Calculated properties

Compound; Symmetry; System; Theory; Remark; Result
the first transition state in the aqueous cleavage of the Si-N bond of SiF3-N(CH3)2 (a cluster model of SiCN) by HF2⁻; -; "3 further explicit waters, etchant at 1 mol/L, associative path; at this point: Si-F forms and H transfer"; B3LYP-D4/C-PCM; -; "Si–N distance to the leaving group 1.678 angstrom; imaginary frequency (absolute value) 149 cm^-1; Si-F distance (forming bond) 2.314 angstrom; angle between the forming bond and the leaving-group bond 87 deg"
In on Hf's site near the interface of amorphous HfO2 on amorphous InGaZn4O7; -; 1.1 Å into the amorphous HfO2 from interface 2, at a site bonded to 6 O; TASK; "one site in one model; shallow levels aren't counted"; "stable charge state q at EF = EV (amorphous InGaZn4O7) 1 e; equilibrium charge state at EF = EC in a-InGaZn4O7 -1 e"
GaN; -; nearest-neighbor H_i–Zn_Ga pair, energetically preferred configuration in each charge state; DD-r2SCAN; not checked against measurements; "defect relaxation volume for q = 0 6.8 Å^3; dE_f/dε for biaxial strain in the (001) plane, tension positive, q = 0 -94 meV/%; strain derivative of the defect formation energy under uniaxial tension along [100], charge state 0 -32 meV/%"
the aqueous cleavage of the Sn-O bond of SnF3-OSi(OH)3 (a cluster model of a silicate of Sn) by HCl; -; 3 further explicit waters, etchant at 1 mol/L, its parts already together, a path on which the metal first binds the new group; LC-ωPBE-D3(BJ)/SMD//B3LYP-D4; "this method missed its lab check; the change with temperature is unreliable; the metal has fewer neighbors than in many solids, so may react far more easily than its film; the metal may hold too few waters; ωB97M-V's barriers on metals are below measured ones; forms with a further bridge, which can be much lower, were left out"; decadic logarithm of the Eyring–Polanyi rate per bond in s⁻¹ at 80 °C with the pre-formed etchant complex at 1 mol dm⁻³ 5.6
ferroelectric orthorhombic HfO2; -; nearest-neighbor v_O–F_O pair, charge 0, spin 1/2, on the O site with 3 Hf at a mean 2.10 Å and the O site with 4 Hf at a mean 2.18 Å, about C1 symmetry, nucleus: Hf with 6 O at 2.09 to 2.23 Å, 3.33 Å from the atom with the most spin; DD-PBE0 on HSE06 geometries; "hardly checked against measurements for such a metal; the electron may be partly the host's own; the orbital term is left out, and may be large; the isotropic part lacks core polarization"; "Hf-177 isotropic HFCC -18.1 MHz; ¹⁷⁷Hf anisotropic hyperfine parameter b (A∥ = a + 2b) 4.82 MHz"
clean (001)-oriented slab of monoclinic ZrO2; -; etch step PF3(g) → F (on 2 Zr) + PF2 (on 1 O and 1 Zr), with the surface's Zr-O parted (PF3 breaking its P-F bond), cell area 1.07 nm²; transition-state theory on r2SCAN+rVV10; "not checked against measurements; the surface is metastable, as it has a lower form"; "log10 of the unimolecular rate constant in s⁻¹ at 25 °C, adsorbed state to transition state 11.5; log10 of the unimolecular rate constant in s⁻¹ at 250 °C, adsorbed state to transition state 11.8; log10 of the unimolecular rate constant in s⁻¹ at 600 °C, adsorbed state to transition state 12.0"
pristine (110) facet of Ta; -; ordered monolayer of the carboxylic acid C7H6O2 (R-COOH → RCOO* + ½ H2, R = phenyl), coverage 5.21 molecules nm⁻², 2 per surface cell; BEEF-vdW on rev-vdW-DF2 geometries; "not checked against measurements; a carboxylate has bent over, and binds through its carbon too"; reaction energy per molecule relative to the uncoated surface and gas-phase molecules (negative = favorable) -2.34 eV
alpha-Al2O3; -; nearest-neighbor v_Al–Ca_Al pair, charge -3, spin 1/2, about C1 symmetry, nucleus: O with 2 Al at 1.79 to 1.83 Å and 1 Ca at 2.07 Å, with the most spin; PBEsol on HSE06 geometries; -; "¹⁷O hyperfine coupling (Axx + Ayy + Azz)/3 -52.2 MHz; ¹⁷O anisotropic hfi parameter (A∥ − a)/2 -82.5 MHz; ¹⁷O nuclear quadrupole coupling e²Qq/h -9.24 MHz; spin-up minus spin-down electron count in the atom's Voronoi cell 0.529 electrons"
bare Ni(111); -; "O atom (in ClMoO2; bonded to Mo, and to Ni of the surface) of reacted MoO2Cl2 (split into ClMoO2 (on Ni) and Cl (on Ni)), coverage 1.20 per nm²"; r2SCAN ΔSCF on r2SCAN+rVV10 geometries; "not checked against measurements; other products may be lower"; "ΔBE(O 1s) vs. O bonded to Mo in MoO2Cl2(g) (adsorbate-free surface work function Φ added) -3.40 eV; O 1s BE shift, initial-state part (adsorbate-free surface WF added, reference: O bonded to Mo in gas-phase MoO2Cl2) -0.40 eV; O 1s BE shift due to final-state effects, referenced to O bound to Mo in MoO2Cl2 vapor (WF of the adsorbate-free surface added to the BE) -3.00 eV"
Mg-doped polar orthorhombic Hf0.5Zr0.5O2 (Pca2₁) with Mg on 6.25% of cation sites and charge-compensating vacancies on 3.12% of O sites; -; (001) film, 0% biaxial strain, Hf15Zr15Mg2O62 SQS cell, homogeneous polarization switching via Pbcm with O crossing the cation planes; r2SCAN+rVV10; -; "transition-state volume per cation 32.88 Å^3; calculated bandgap energy (at the transition state) 3.8 eV"
Ni2Si; Pnma; V_Ni–Ar complex, energetically most favorable Ni site, Ar adjacent to 10 Ni and 6 Si; PBEsol on rescaled r2SCAN geometries; "not checked against measurements; the whole cell distorts with the interstitial, so it may depend much on the cell's size; the small cell strains the interstitial, raising its energy; includes the vacancy's move to another kind of site"; "ZPE-uncorrected E_bind(Ar_i–vacancy) with attraction taken as positive 3.38 eV; Ar–vacancy binding energy (relative to interstitial Ar, positive for attraction, with r2SCAN ZPE correction) 3.38 eV"
AlN; -; nearest-neighbor Y_Al–Mg_Al pair, charge +1, spin 1, about C1 symmetry, nucleus: Y with 5 N at 2.14 to 2.83 Å, part of the defect, 2.19 Å from the atom with the most spin; DFT-HSE06; the isotropic part lacks core polarization; "smallest-magnitude principal value of the ⁸⁹Y hyperfine tensor -3.62 MHz; intermediate-magnitude principal component of A(⁸⁹Y) -3.87 MHz; yttrium-89 principal hyperfine coupling of greatest magnitude -25.5 MHz"
a single Pt adatom at a B step (with a triangular microfacet) of Pd(111); -; -; RPBE; "the same calculation in r2SCAN+rVV10 missed its lab check on metal adatoms; the adatom is metastable, as it's lower once it enters or rearranges the surface; the slab's magnetism may be an artefact"; step-foot adsorption energy, E_ads = E(slab+atom) − E(slab) − E(atom) -4.178 eV
a-In–Ga–Zn–O with cation ratio In:Ga:Zn = 2:3:1; -; "In atom (bonded to 6 O; 2.76 Å from the defect) at interstitial H (charge +1; as a hydroxyl; nearest metals Ga at 2.4 Å, Ga at 2.5 Å, Ga at 2.6 Å, In at 2.8 Å and Zn at 2.8 Å)"; DFT-r2SCAN; "not checked against measurements; a learned potential made the glass; without the cell's charged background, about 0.2 eV higher per unit of positive charge; with the core hole its sign may differ"; "initial-state ΔBE(In 1s) vs. the In mean in the defect-free film 0.06 eV; initial-state In 1s core-level shift (CLS) from the same atom's binding energy in the pristine structure 0.08 eV"
WS2; -; W knock-on, 2H, 6-fold S-coordinated PKA, 150 atoms, T = 0 K, r2SCAN+rVV10 lattice constants, PKA direction [-1 0.73 0.27 -0.02] at 55° to a bond, impact parameter 0.8 Å on the W atom 3.1 Å ahead, one run, E_PKA = 51.4 eV; r2SCAN molecular dynamics; an atom ends near the limit at which its site counts as vacant; "number of S lattice sites left unoccupied 0.00; number of W lattice sites left unoccupied 1"
threefold-coordinated Si atom with one dangling bond and three Si neighbours, near the interface between HfO2 and Si(001); -; 0.6 Å into the Si from interface 1, the upper (001) face of Si against HfO2, total charge +1, reaction: Si-H → bare Si + H in a nearby bond; DFT-r2SCAN; "one path at one site in one model; only H's modes are counted; the same calculation in HSE06 missed its lab check"; "vibrational zero-point term in the forward activation barrier for ¹H -0.067 eV; ΔE_ZPE‡ (forward, D) -0.047 eV; zero-point contribution to the barrier of the back reaction with hydrogen -0.054 eV; ΔE_ZPE,rev (D) -0.038 eV; zero-point energy correction to the reaction energy, with hydrogen -0.013 eV; zero-point energy contribution to ΔE of reaction, with deuterium -0.009 eV"
MgZnO2; Pmc21; Cr on Mg's site, an ordered alloy, in the growth that favours it most, with chemical potentials relative to the elements of -1.46 eV for Cr and -2.66 eV for Mg; r2SCAN with HSE06 band edges; "the host itself is unstable; the chemical potentials are unsure; not checked against measurements"; "charge-state +2 formation energy (EF at the VB maximum) -3.68 eV; charge-state +1 formation energy (EF at the VB maximum) -1.51 eV; charge-state 0 formation energy (EF at the VB maximum) 1.99 eV; midgap formation energy 0.19 eV"
a-In–Ga–Zn–O with cation ratio In:Ga:Zn = 5:1:3; -; "O atom (bonded to 2 In and 1 Zn; 3.04 Å from the defect) at interstitial H (charge -1; as a hydroxyl; nearest metals Zn at 2.4 Å, Zn at 2.5 Å, In at 2.7 Å, In at 3.0 Å and Zn at 3.1 Å)"; HSE06 on r2SCAN geometries; "such values missed their lab check; a learned potential made the glass; it may ionize in a larger cell; metals trap two of the electrons, and in HSE06 such forms are almost never as stable as charge +1"; ¹⁷O QCC (C_Q) 4.38 MHz
amorphous InGaZnO4 with 6.9 OH/nm²; -; "band of the W-O stretch of O bonded to Ga and W (mixed with the Ga-O stretch of O bonded to Ga and W; one mode per cell) at the reacting site before the step O-WF5* + H2O → O-WF4(OH)* + HF (earlier: WF6 binds at O-H and loses F as HF), simulation cell of 1.2 nm²"; DFT-PBEsol; "not checked against measurements; one small patch, and a learned potential made the glass"; infrared intensity per cell for polarization perpendicular to the surface 25 km/mol
a-In–Ga–Zn–O with cation ratio In:Ga:Zn = 2:1:3; -; "O atom (bonded to 4 Zn; 2.26 Å from the defect) at interstitial H (charge +1; as a hydroxyl; nearest metals Zn at 2.2 Å, Zn at 2.4 Å, Zn at 2.4 Å, Zn at 2.5 Å and Zn at 3.2 Å)"; DFT-r2SCAN; "not checked against measurements; a learned potential made the glass; includes a lasting rearrangement of the glass; without the cell's charged background, about 0.2 eV higher per unit of positive charge; with the core hole its sign may differ"; "initial-state ΔBE(O 1s) vs. the O mean in the defect-free film 0.03 eV; initial-state O 1s core-level shift (CLS) from the same atom's binding energy in the pristine structure 0.28 eV"
combined attack of HF and H3O⁺ in water that cleaves the Ti–N bond of the oxidized titanium nitride surface model TiF3-NHTi(OH)3; -; route starting with metal binding of the new group, in 1 M pre-associated etchant with 3 extra explicit solvent waters; B3LYP-D4/C-PCM; "this method missed its lab check; the metal has fewer neighbors than in many solids, so may react far more easily than its film; the metal may hold too few waters; ωB97M-V's barriers on metals are below measured ones; forms with a further bridge, which can be much lower, were left out"; Gibbs energy change at 25 °C on going from the structure at the foot of the ωB97M-V barrier to the one at its top 28.3 kJ mol⁻¹
amorphous In-Ga oxide (In:Ga = 1:1); -; "O atom (bonded to 3 In and 1 Ga; 3.73 Å from the defect) at interstitial H (charge -1; as a hydroxyl; nearest metals Ga at 2.4 Å, Ga at 2.6 Å, Ga at 2.6 Å, In at 2.7 Å and In at 3.4 Å)"; LAK on r2SCAN geometries; "such values missed their lab check; a learned potential made the glass; metals trap two of the electrons, and in HSE06 such forms are almost never as stable as charge +1"; ¹⁷O QCC (C_Q) -1.96 MHz
beta-Ga2O3; C2/m; nearest-neighbor v_Ga–F_O pair, Ga site with 4 O neighbours at a mean 1.84 Å and O site with 3 Ga neighbours at a mean 1.91 Å, magnetic moment 1 μ_B at q = -1 and 0 μ_B at q = -2, metastable configuration at q = -1; DFT-HSE06; such values missed their lab check; "E(q = -1, Req of q = -2) − E(q = -1, Req of q = -1) 1.08 eV; dimensionless Huang–Rhys coupling constant S for the defect relaxing in charge state -1 from its charge -2 geometry 26; energy of the effective phonon mode at charge -1, 1D configuration coordinate for the -1/-2 transition 35 meV; E(q = -2, Req of q = -1) − E(q = -2, Req of q = -2) 1.35 eV; dimensionless Huang–Rhys coupling constant S for the defect relaxing in charge state -2 from its charge -1 geometry 30; energy of the effective phonon mode at charge -2, 1D configuration coordinate for the -1/-2 transition 40 meV"
one Zr atom on free-standing monolayer 1H-MoS2 with O in place of both S atoms of one column; -; where it lands, in a periodic sheet of 81 atoms; r2SCAN+rVV10; -; "highest occupied level relative to vacuum on the atom side -4.32 eV; energy of the lowest unoccupied state referenced to the atom-side vacuum level -3.97 eV"
reaction Hf(CpH)(NH2)Cl2* → Hf(CpH)Cl2* + NH2* on Hf/N-terminated HfN(100); -; -; harmonic transition-state theory on r2SCAN+rVV10//rev-vdW-DF2; the same calculation in rev-vdW-DF2 missed its lab check on barriers; "log10 k_fwd (s⁻¹) at 200 °C 4.6; log10 k_fwd (s⁻¹) at 300 °C 6.1; log10 k_fwd (s⁻¹) at 400 °C 7.2; log10(k_rev/s⁻¹) at 300 °C, per site at unit coverages 9.6"
InP; -; nearest-neighbor v_P–Si_In pair, charge +1, spin 1/2, about Cs symmetry, nucleus: P with 4 In at 2.55 to 2.57 Å, 6.28 Å from the atom with the most spin, mean of 2 alike; DFT-HSE06; the isotropic part lacks core polarization; "isotropic ³¹P hyperfine coupling constant 32.3 MHz; b(³¹P) (A∥ = a + 2b) 6.02 MHz"
a-In–Ga–Zn–O with cation ratio In:Ga:Zn = 4:1:1; -; O atom (bonded to 3 In at 2.00 to 2.15 Å), pristine, quenched model 7; r2SCAN with semicore states; "such values missed their lab check; a learned potential made the glass"; ¹⁷O QCC (C_Q) 3.91 MHz
initially bare W(110), after adsorbing 10.6 S per nm²; -; 0.85 nm² cell; r2SCAN+rVV10; -; N_broken (back bonds, per cell) 0
cubic BN (F-43m) containing 1.3×10²¹ cm⁻³ substitutional Si on N sites (1.56% site fraction); -; periodic dopant array, charge state q = 0, cell fixed to the undoped r2SCAN lattice, local symmetry 3m, no SOC; DFT-r2SCAN; "not checked against measurements; another form is close in energy, and other methods may prefer it"; "calculated mean energy of the second-lowest minority-spin in-gap impurity band relative to the VBM 2.65 eV; calculated lower band edge of the second-lowest minority-channel impurity band in the gap above EV 2.41 eV; calculated upper band edge of the second-lowest minority-spin defect band in the gap, relative to the valence band top 2.87 eV; electron occupancy of the next-to-lowest minority-spin impurity band in the gap 0.0 %; fraction on Si of the second-lowest minority-spin impurity band in the band gap 27 %; weight of the second-lowest minority-spin in-gap impurity band on the atoms neighboring Si 33 %"
bare Au(111); -; ordered monolayer of the thiol C11H24OS (R-SH → RS* + ½ H2, R = 11-hydroxyundecyl), 4.58 molecules per nm², 1 per cell; r2SCAN+rVV10 on rev-vdW-DF2 geometries; "not checked against measurements; without the metal adatoms that real thiolates bind; without the herringbone reconstruction"; reaction energy per molecule relative to the uncoated surface and gas-phase molecules (negative = favorable) -1.59 eV
surface reaction SiH2I2(a) → SiHI2(a) + H(a) on the Si termination of Mo3Si(110) in the presence of 8.9 preadsorbed Si atoms per nm²; -; A = 1.35 nm²; harmonic transition-state theory on RPBE//rev-vdW-DF2; "DFT didn't follow the whole path; the reactant is unbound in this method, so this means little"; "log10 k_fwd (s⁻¹) at 200 °C 7.1; log10 k_fwd (s⁻¹) at 300 °C 7.9; log10 k_fwd (s⁻¹) at 400 °C 8.5"
AuAl2; Fm-3m; Ni_Au defect; DFT-r2SCAN; -; "Ni Bader charge -3.92 e; atomic magnetic moment of nickel 0 μ_B; relaxation volume -9.0 Å^3; minimum Ni-Al distance 2.45 angstrom"